First-principles data

r2SCAN+U run on VSiF₆ (space group Fm3̄m, no. 225) finished: E_form = -3.3 eV/atom
r2SCAN+rVV10 run on MoBr2F (space group Immm) finished: E_form = -1.3 eV/atom
PBE run on SrCu₂SiSe₄ (space group Ama2, no. 40) finished: E_form = -0.6 eV/atom
r2SCAN+U run on AlCrF₅ (space group C2/m, no. 12) finished: E_form = -3.3 eV/atom
r2SCAN run on RbTl2TaS4 (space group I-42m) finished: E_form = -1.0 eV/atom
r2SCAN run on CsPtF₆ (space group R3̄m, no. 166) finished: E_form = -1.9 eV/atom
rev-vdW-DF2 run on lead(II) oxide (space group P4/nmm, no. 129) finished: E_form = -1.2 eV/atom; vs experiment: formation enthalpy = -218.99 kJ/mol (α, red, tetragonal, 298.15 K)
PBE run on Ru2IrO6 (space group P42/mnm) finished: E_form = -1.0 eV/atom
r2SCAN run on lead zinc tungstate (space group Fm3̄m, no. 225) finished: E_form = -1.8 eV/atom
r2SCAN run on Ir₂MnAl (space group P4/mmm, no. 123) finished: E_form = -0.7 eV/atom
HSE06+D3 run on TlPt₂Se₃ (space group P3̄m1, no. 164) finished: E_form = -0.5 eV/atom
PBE run on NdLuO3 (space group Pnma) finished: E_form = -3.4 eV/atom